Relaxed structures from a DFT study of interstitial F at the 90° Shockley partial in Ge (Fd-3m)

They can include metastable forms and reference structures, such as a clean host or a free molecule. Learned potentials proposed many of the starting structures, and made any amorphous part.

The defect in the dipole's cell (FGe576), relaxed in r2SCAN:
577
Lattice="19.6666 -19.7399 -0.006 21.9507 19.7399 -0.0039 0 0 16.0607" pbc="T T T"
Ge 17.173 -13.577 0.027
Ge 24.106 -13.554 0.039
Ge 19.486 -12.748 0.029
Ge 26.372 -12.68 0.038
Ge 12.446 -10.309 0.02
Ge 19.453 -10.285 -0.006
Ge 26.34 -10.244 -0.003
Ge 7.802 -6.951 0.041
Ge 10.133 -6.05 0.04
Ge 37.404 0.409 0.033
Ge 34.385 6.919 0.015
Ge 27.411 9.456 0
Ge 29.75 10.286 0.017
Ge 15.837 12.721 0.009
Ge 22.725 12.737 0.018
Ge 25.035 13.561 0.033
Ge 18.062 15.959 0.003
Ge 20.316 16.844 0.045
Ge 21.941 -16.857 0.077
Ge 17.27 -16.039 0.062
Ge 10.125 -3.526 0.065
Ge 5.292 -2.871 0.096
Ge 39.729 -0.425 0.076
Ge 36.907 2.844 0.054
Ge 9.039 3.034 0.118
Ge 4.543 3.73 0.092
Ge 24.939 16.024 0.066
Ge 4.96 -0.409 0.247
Ge 2.611 0.421 0.163
Ge 9.493 0.655 0.54
Ge 11.863 0.67 1.497
Ge 16.433 -0.42 1.786
Ge 20.753 -3.715 1.933
Ge 27.607 -3.703 1.949
Ge 13.726 -3.638 1.904
Ge 16.125 -2.871 1.909
Ge 23.081 -2.87 1.939
Ge 23.321 -0.41 1.905
Ge 29.973 -0.425 1.91
Ge 18.786 0.408 1.864
Ge 25.651 0.428 1.903
Ge 19.087 2.861 1.912
Ge 26.03 2.873 1.949
Ge 12.304 3.053 1.871
Ge 21.419 3.7 1.932
Ge 14.616 3.757 1.892
Ge 14.675 6.199 1.934
Ge 20.66 -13.566 2.039
Ge 15.933 -12.821 2.024
Ge 22.954 -12.731 2.04
Ge 15.935 -10.327 1.999
Ge 22.915 -10.272 2.003
Ge 29.781 -10.206 1.956
Ge 18.27 -9.49 1.994
Ge 11.281 -9.439 2.026
Ge 25.206 -9.422 1.999
Ge 32.104 -7.068 1.963
Ge 18.313 -7.016 1.962
Ge 25.228 -6.973 1.973
Ge 11.301 -6.926 2.035
Ge 20.643 -6.181 1.962
Ge 27.527 -6.151 1.958
Ge 34.361 -6.158 2
Ge 13.658 -6.126 1.957
Ge 34.295 -3.691 2.025
Ge 36.625 -3.024 2.035
Ge 29.91 -2.911 1.957
Ge 32.31 0.326 2.042
Ge 33.06 2.712 2.02
Ge 35.535 3.49 2.038
Ge 28.427 3.652 1.959
Ge 35.541 6.024 2.026
Ge 28.521 6.13 1.987
Ge 21.54 6.162 1.961
Ge 30.886 6.911 2.014
Ge 16.977 6.999 1.951
Ge 23.868 6.991 1.973
Ge 10.123 7.117 1.95
Ge 17 9.446 1.979
Ge 30.91 9.42 2.024
Ge 23.91 9.457 1.999
Ge 12.442 10.255 1.962
Ge 19.299 10.271 1.991
Ge 26.239 10.278 2.011
Ge 19.269 12.725 2.017
Ge 26.221 12.75 2.037
Ge 21.562 13.557 2.03
Ge 18.481 -16.861 2.066
Ge 20.772 -16.024 2.075
Ge 6.595 -6.149 2.054
Ge 6.521 -3.674 2.091
Ge 8.837 -2.771 2.11
Ge 36.583 -0.592 2.086
F 34.83 -0.202 2.083
Ge 40.774 0.416 2.118
Ge 5.694 2.898 2.109
Ge 7.913 3.834 2.113
Ge 7.853 6.267 2.055
Ge 21.464 16.015 2.06
Ge 23.753 16.848 2.08
Ge 1.5 -0.425 2.16
Ge 6.071 0.446 2.277
Ge 8.444 -0.327 2.475
Ge 12.924 -0.314 3.582
Ge 15.318 0.422 3.768
Ge 30.938 -3.9 3.945
Ge 17.27 -3.71 3.925
Ge 19.626 -2.885 3.938
Ge 12.559 -2.766 3.901
Ge 19.893 -0.426 3.888
Ge 26.658 -0.419 3.948
Ge 22.234 0.422 3.922
Ge 28.959 0.365 3.944
Ge 15.661 2.87 3.893
Ge 22.542 2.876 3.946
Ge 17.979 3.692 3.922
Ge 11.256 3.94 3.904
Ge 11.26 6.343 3.946
Ge 13.576 7.042 3.947
Ge 17.164 -13.583 4.033
Ge 19.479 -12.754 4.036
Ge 12.443 -10.313 4.028
Ge 19.448 -10.291 4.006
Ge 26.337 -10.248 4.009
Ge 14.779 -9.472 4.002
Ge 21.759 -9.458 4.004
Ge 28.627 -9.432 3.966
Ge 14.816 -6.983 3.968
Ge 21.788 -6.997 3.975
Ge 28.625 -7.014 3.96
Ge 30.939 -6.304 3.95
Ge 17.166 -6.18 3.964
Ge 24.095 -6.157 3.976
Ge 24.19 -3.701 3.953
Ge 26.498 -2.877 3.953
Ge 29.528 2.79 4.001
Ge 36.891 2.836 4.042
Ge 24.898 3.707 3.963
Ge 18.088 6.153 3.955
Ge 25.018 6.173 3.984
Ge 34.379 6.913 4.032
Ge 20.401 6.983 3.97
Ge 27.369 6.979 3.999
Ge 20.441 9.443 3.997
Ge 13.578 9.462 3.969
Ge 27.41 9.459 4.019
Ge 15.865 10.285 3.98
Ge 22.751 10.273 4.009
Ge 29.751 10.285 4.035
Ge 15.832 12.727 4.003
Ge 22.726 12.735 4.035
Ge 18.127 13.525 4.042
Ge 25.037 13.559 4.049
Ge 21.943 -16.859 4.089
Ge 17.257 -16.046 4.05
Ge 24.105 -13.556 4.052
Ge 26.371 -12.683 4.05
Ge 7.803 -6.951 4.057
Ge 10.134 -6.05 4.055
Ge 10.126 -3.526 4.08
Ge 33.154 -2.972 4.077
Ge 5.295 -2.872 4.109
Ge 39.676 -0.428 4.137
Ge 9.039 3.033 4.133
Ge 31.982 3.54 4.076
Ge 4.544 3.729 4.104
Ge 32.03 6.052 4.052
Ge 18.05 15.965 4.084
Ge 24.941 16.022 4.082
Ge 20.306 16.845 4.076
Ge 2.619 0.421 4.168
Ge 37.32 0.394 4.182
Ge 4.965 -0.41 4.256
Ge 32.557 -0.619 4.394
Ge 9.494 0.655 4.555
Ge 11.861 0.671 5.513
Ge 30.309 -0.658 5.674
Ge 16.433 -0.419 5.805
Ge 13.726 -3.638 5.919
Ge 29.878 -3.042 5.943
Ge 16.125 -2.871 5.926
Ge 18.788 0.407 5.889
Ge 19.086 2.861 5.931
Ge 12.302 3.053 5.887
Ge 14.613 3.758 5.908
Ge 13.661 -13.602 6.045
Ge 20.657 -13.566 6.049
Ge 15.986 -12.759 6.038
Ge 15.963 -10.285 6.013
Ge 22.91 -10.278 6.016
Ge 29.773 -10.211 5.972
Ge 18.291 -9.464 6.009
Ge 11.284 -9.439 6.041
Ge 25.201 -9.434 6.013
Ge 32.08 -7.07 5.968
Ge 18.325 -6.998 5.978
Ge 25.22 -6.99 5.985
Ge 11.303 -6.926 6.049
Ge 20.653 -6.17 5.98
Ge 27.519 -6.185 5.969
Ge 34.359 -6.238 6.018
Ge 13.659 -6.126 5.971
Ge 27.571 -3.75 5.959
Ge 20.761 -3.707 5.953
Ge 23.09 -2.865 5.963
Ge 23.323 -0.407 5.951
Ge 25.65 0.432 5.974
Ge 26.028 2.878 5.981
Ge 21.419 3.7 5.956
Ge 28.421 3.668 6.009
Ge 28.518 6.142 6.016
Ge 14.674 6.199 5.951
Ge 21.539 6.163 5.979
Ge 16.973 7.003 5.961
Ge 23.868 6.991 5.995
Ge 10.119 7.113 5.966
Ge 30.91 9.433 6.049
Ge 16.997 9.452 5.986
Ge 23.911 9.457 6.017
Ge 12.43 10.253 5.973
Ge 19.3 10.263 6.009
Ge 26.239 10.276 6.032
Ge 19.274 12.713 6.042
Ge 21.563 13.557 6.045
Ge 18.473 -16.858 6.067
Ge 20.766 -16.024 6.081
Ge 22.951 -12.734 6.051
Ge 6.595 -6.149 6.07
Ge 34.303 -3.808 6.051
Ge 6.521 -3.673 6.106
Ge 36.538 -2.912 6.063
Ge 8.837 -2.771 6.125
Ge 40.803 0.424 6.124
Ge 33.357 2.793 6.063
Ge 5.692 2.897 6.123
Ge 35.69 3.663 6.054
Ge 7.912 3.832 6.128
Ge 7.849 6.264 6.07
Ge 30.881 6.931 6.053
Ge 26.222 12.749 6.055
Ge 21.47 16.015 6.077
Ge 23.758 16.85 6.093
Ge 36.151 -0.461 6.163
Ge 1.519 -0.423 6.164
Ge 33.758 0.344 6.275
Ge 6.069 0.445 6.29
Ge 8.443 -0.326 6.49
Ge 12.921 -0.315 7.597
Ge 29.336 0.294 7.817
Ge 15.312 0.423 7.783
Ge 17.274 -3.705 7.942
Ge 12.559 -2.767 7.916
Ge 19.898 -0.423 7.915
Ge 26.902 -0.409 7.893
Ge 15.658 2.871 7.909
Ge 17.974 3.695 7.935
Ge 11.254 3.94 7.92
Ge 12.453 -10.293 8.047
Ge 19.461 -10.276 8.022
Ge 26.339 -10.246 8.025
Ge 14.791 -9.457 8.018
Ge 21.772 -9.447 8.02
Ge 28.629 -9.427 7.984
Ge 14.821 -6.973 7.985
Ge 21.804 -6.985 7.991
Ge 28.632 -7.007 7.981
Ge 30.948 -6.298 7.975
Ge 17.172 -6.172 7.98
Ge 24.115 -6.144 7.991
Ge 30.956 -3.895 7.965
Ge 24.223 -3.684 7.97
Ge 19.631 -2.88 7.957
Ge 26.541 -2.854 7.965
Ge 22.242 0.421 7.96
Ge 29.644 2.765 7.966
Ge 22.546 2.875 7.969
Ge 24.903 3.706 7.992
Ge 18.084 6.156 7.967
Ge 25.019 6.171 8.006
Ge 11.258 6.343 7.962
Ge 13.572 7.048 7.962
Ge 20.398 6.983 7.987
Ge 27.371 6.975 8.028
Ge 20.439 9.441 8.014
Ge 13.574 9.469 7.983
Ge 27.411 9.458 8.042
Ge 15.871 10.266 8
Ge 22.749 10.276 8.024
Ge 15.841 12.699 8.025
Ge 18.117 13.552 8.039
Ge 21.938 -16.856 8.1
Ge 17.294 -16.026 8.074
Ge 17.186 -13.563 8.05
Ge 24.104 -13.554 8.066
Ge 19.497 -12.74 8.053
Ge 26.371 -12.681 8.066
Ge 7.802 -6.946 8.075
Ge 10.135 -6.05 8.07
Ge 10.126 -3.526 8.095
Ge 33.199 -3.011 8.074
Ge 5.295 -2.869 8.124
Ge 39.684 -0.422 8.109
Ge 37.345 0.414 8.104
Ge 36.94 2.87 8.066
Ge 9.036 3.034 8.149
Ge 32.089 3.531 8.06
Ge 4.541 3.73 8.117
Ge 32.071 6.049 8.054
Ge 34.408 6.943 8.051
Ge 29.75 10.293 8.056
Ge 22.726 12.738 8.05
Ge 25.036 13.564 8.064
Ge 18.03 16.005 8.068
Ge 24.942 16.025 8.096
Ge 20.301 16.851 8.079
Ge 2.621 0.424 8.182
Ge 4.966 -0.407 8.271
Ge 32.794 -0.617 8.404
Ge 9.492 0.656 8.571
Ge 11.859 0.67 9.528
Ge 30.52 -0.61 9.786
Ge 16.424 -0.418 9.819
Ge 13.725 -3.636 9.935
Ge 16.123 -2.869 9.941
Ge 23.429 -0.409 9.937
Ge 18.773 0.413 9.9
Ge 25.814 0.403 9.946
Ge 19.079 2.866 9.945
Ge 12.301 3.053 9.902
Ge 14.611 3.761 9.924
Ge 15.974 -10.272 10.029
Ge 22.921 -10.268 10.033
Ge 29.774 -10.21 9.989
Ge 18.301 -9.454 10.025
Ge 25.212 -9.419 10.029
Ge 32.084 -7.065 9.995
Ge 18.335 -6.989 9.993
Ge 25.24 -6.97 10.003
Ge 20.664 -6.162 9.994
Ge 34.371 -6.25 10.032
Ge 13.66 -6.122 9.988
Ge 27.541 -6.148 9.988
Ge 20.777 -3.699 9.966
Ge 27.621 -3.702 9.98
Ge 29.947 -2.99 9.972
Ge 23.112 -2.859 9.975
Ge 26.081 2.86 9.98
Ge 28.492 3.607 9.998
Ge 21.411 3.702 9.967
Ge 28.547 6.102 10.019
Ge 14.671 6.203 9.966
Ge 21.535 6.162 9.992
Ge 16.975 6.996 9.979
Ge 23.861 6.996 10.007
Ge 10.118 7.114 9.982
Ge 17.001 9.44 10.005
Ge 23.908 9.461 10.03
Ge 12.43 10.258 9.994
Ge 19.296 10.274 10.019
Ge 26.235 10.284 10.044
Ge 19.266 12.729 10.043
Ge 18.489 -16.853 10.09
Ge 20.778 -16.019 10.101
Ge 13.684 -13.584 10.063
Ge 20.666 -13.56 10.067
Ge 16.004 -12.743 10.055
Ge 22.958 -12.726 10.069
Ge 11.288 -9.431 10.058
Ge 11.304 -6.921 10.066
Ge 6.594 -6.142 10.084
Ge 34.319 -3.827 10.066
Ge 6.521 -3.669 10.12
Ge 36.552 -2.905 10.068
Ge 8.838 -2.77 10.141
Ge 36.316 -0.437 10.132
Ge 40.791 0.424 10.12
Ge 33.415 2.775 10.069
Ge 5.687 2.899 10.139
Ge 35.72 3.685 10.071
Ge 7.908 3.833 10.144
Ge 7.848 6.266 10.086
Ge 30.903 6.919 10.054
Ge 30.917 9.427 10.057
Ge 26.221 12.755 10.068
Ge 21.56 13.561 10.057
Ge 21.464 16.019 10.084
Ge 23.754 16.853 10.105
Ge 1.51 -0.42 10.173
Ge 33.999 0.355 10.246
Ge 6.071 0.447 10.305
Ge 8.444 -0.326 10.505
Ge 12.917 -0.314 11.614
Ge 15.309 0.423 11.799
Ge 12.557 -2.766 11.933
Ge 19.913 -0.421 11.902
Ge 22.265 0.419 11.923
Ge 15.657 2.871 11.924
Ge 11.253 3.939 11.935
Ge 19.464 -10.273 12.038
Ge 26.343 -10.239 12.042
Ge 14.794 -9.454 12.033
Ge 21.775 -9.443 12.036
Ge 28.633 -9.417 12
Ge 14.824 -6.97 12
Ge 21.809 -6.981 12.006
Ge 28.641 -6.993 11.998
Ge 30.954 -6.267 12
Ge 17.175 -6.169 11.994
Ge 24.12 -6.138 12.007
Ge 30.996 -3.858 12.002
Ge 17.277 -3.702 11.954
Ge 24.236 -3.679 11.984
Ge 19.635 -2.877 11.964
Ge 26.55 -2.828 11.984
Ge 26.966 -0.39 11.964
Ge 29.474 0.26 11.979
Ge 29.672 2.754 12.011
Ge 22.553 2.875 11.965
Ge 17.972 3.697 11.954
Ge 24.91 3.702 11.973
Ge 18.083 6.158 11.988
Ge 25.022 6.169 12.005
Ge 11.257 6.342 11.977
Ge 13.571 7.049 11.979
Ge 20.397 6.984 11.998
Ge 27.374 6.972 12.013
Ge 20.439 9.442 12.022
Ge 13.573 9.471 12.002
Ge 27.412 9.456 12.042
Ge 15.874 10.26 12.016
Ge 22.748 10.277 12.038
Ge 15.847 12.689 12.04
Ge 21.938 -16.854 12.122
Ge 17.301 -16.023 12.094
Ge 17.191 -13.56 12.069
Ge 24.106 -13.551 12.085
Ge 19.501 -12.737 12.07
Ge 26.373 -12.676 12.083
Ge 12.458 -10.289 12.062
Ge 7.801 -6.944 12.085
Ge 10.134 -6.049 12.086
Ge 10.124 -3.526 12.112
Ge 33.238 -2.958 12.063
Ge 5.294 -2.869 12.139
Ge 39.72 -0.419 12.135
Ge 37.399 0.416 12.13
Ge 36.95 2.869 12.086
Ge 32.104 3.53 12.054
Ge 4.542 3.733 12.137
Ge 32.084 6.047 12.057
Ge 34.415 6.949 12.064
Ge 29.749 10.296 12.059
Ge 22.725 12.739 12.062
Ge 18.121 13.551 12.052
Ge 25.035 13.564 12.077
Ge 18.035 16.003 12.075
Ge 24.941 16.026 12.108
Ge 20.306 16.852 12.094
Ge 32.775 -0.548 12.15
Ge 2.62 0.425 12.192
Ge 9.035 3.034 12.163
Ge 4.964 -0.407 12.283
Ge 9.488 0.656 12.588
Ge 11.856 0.671 13.546
Ge 16.435 -0.419 13.827
Ge 13.727 -3.637 13.95
Ge 23.36 -0.407 13.938
Ge 18.791 0.409 13.901
Ge 25.704 0.421 13.911
Ge 12.301 3.053 13.918
Ge 14.612 3.759 13.938
Ge 15.971 -10.276 14.045
Ge 22.917 -10.27 14.05
Ge 29.774 -10.208 14.003
Ge 18.298 -9.458 14.041
Ge 25.209 -9.422 14.046
Ge 32.08 -7.055 14.016
Ge 18.331 -6.992 14.007
Ge 25.235 -6.974 14.02
Ge 34.373 -6.255 14.04
Ge 20.659 -6.165 14.007
Ge 27.535 -6.154 14.006
Ge 13.66 -6.125 14.003
Ge 34.323 -3.836 14.048
Ge 20.77 -3.702 13.977
Ge 27.606 -3.712 13.993
Ge 29.926 -3.004 14.014
Ge 16.126 -2.87 13.953
Ge 23.102 -2.861 13.982
Ge 34 0.376 14.046
Ge 19.088 2.862 13.956
Ge 26.047 2.87 13.98
Ge 21.42 3.7 13.973
Ge 28.442 3.652 13.974
Ge 28.527 6.13 14.017
Ge 14.673 6.2 13.98
Ge 21.539 6.163 14.004
Ge 30.885 6.935 14.04
Ge 16.973 7.003 14
Ge 23.869 6.99 14.015
Ge 10.119 7.116 13.997
Ge 16.998 9.45 14.03
Ge 23.91 9.457 14.042
Ge 12.428 10.266 14.011
Ge 19.3 10.263 14.03
Ge 19.276 12.713 14.047
Ge 18.478 -16.856 14.117
Ge 20.771 -16.02 14.125
Ge 13.679 -13.587 14.079
Ge 20.661 -13.561 14.087
Ge 16 -12.748 14.072
Ge 22.955 -12.728 14.087
Ge 11.286 -9.436 14.073
Ge 11.304 -6.925 14.082
Ge 6.593 -6.148 14.1
Ge 6.518 -3.672 14.137
Ge 36.554 -2.924 14.08
Ge 30.536 -0.636 14.129
Ge 36.301 -0.46 14.115
Ge 40.822 0.427 14.14
Ge 33.402 2.791 14.068
Ge 35.715 3.682 14.087
Ge 7.849 6.266 14.102
Ge 30.911 9.436 14.061
Ge 26.239 10.276 14.054
Ge 26.22 12.75 14.081
Ge 21.564 13.558 14.072
Ge 21.471 16.015 14.095
Ge 23.759 16.852 14.12
Ge 8.835 -2.771 14.157
Ge 1.53 -0.42 14.193
Ge 5.691 2.899 14.155
Ge 7.91 3.833 14.16
Ge 6.061 0.445 14.323
Ge 8.437 -0.327 14.523
Ge 12.925 -0.314 15.627
Ge 32.668 -0.622 15.789
Ge 15.319 0.422 15.81
Ge 12.559 -2.766 15.947
Ge 19.896 -0.425 15.923
Ge 26.737 -0.407 15.943
Ge 22.238 0.421 15.944
Ge 29.073 0.354 15.865
Ge 15.662 2.87 15.937
Ge 14.782 -9.469 16.049
Ge 28.628 -9.424 16.016
Ge 14.817 -6.981 16.016
Ge 21.795 -6.991 16.021
Ge 28.63 -7.003 16.016
Ge 30.943 -6.289 16.034
Ge 17.167 -6.178 16.009
Ge 24.104 -6.149 16.021
Ge 30.949 -3.883 16.035
Ge 17.272 -3.709 15.969
Ge 24.207 -3.692 15.999
Ge 33.186 -2.991 16.019
Ge 19.628 -2.883 15.978
Ge 26.518 -2.862 15.996
Ge 29.554 2.791 15.99
Ge 22.546 2.875 15.983
Ge 31.998 3.55 16.012
Ge 17.979 3.693 15.965
Ge 24.903 3.704 15.991
Ge 11.255 3.94 15.95
Ge 32.038 6.059 16.044
Ge 18.088 6.154 16.001
Ge 25.02 6.17 16.023
Ge 11.26 6.343 15.992
Ge 13.575 7.045 15.992
Ge 20.401 6.984 16.014
Ge 27.373 6.974 16.033
Ge 20.44 9.445 16.041
Ge 13.578 9.466 16.012
Ge 15.867 10.281 16.042
Ge 21.764 -9.452 16.052
Ge 22.751 10.274 16.053
Ge 18.132 13.521 16.054
